- OH on Mo(110) with 7.1 preadsorbed F atoms per nm², 1.12 nm² cell: rev-vdW-DF2 d_min(O–Mo), adsorbate O to surface Mo 2.12 Å, oxygen–hydrogen bond length in the adsorbate 0.98 Å